4H-SiC (space group P63mc), interstitial Ga, in the lowest form on its migration path; DFT (PBEsol) (remark: a rival form or path lies close; not checked against measurements); relaxation volume for q = +3, EF at the VBM: 13.0 Å³; relaxation volume for q = +3, EF at the CBM: 13.5 Å³
elemental silicon, N_Si–In_Si pair, in its lowest form at each charge; DD-r2SCAN; relaxation volume ΔV_rel of the 0 charge state: -13.7 Å³; biaxial strain coefficient of the formation energy, (001) plane, tensile strain positive, charge state q = 0: 107 meV/%; strain derivative of the defect formation energy for uniaxial stress along [110] (tensile strain positive), charge state 0, minimum over defect orientations: 39 meV/%; strain sensitivity of the defect formation energy under [110] uniaxial tensile stress, signed maximum over orientations (q = 0): 61 meV/%